Calculated properties

Q: What does r²SCAN with HSE06 band edges give for VB on an AlGaN2(0001) substrate (remark: this method failed its lab check)?
A: The φBn is 1.36 eV and the φBp is 2.83 eV.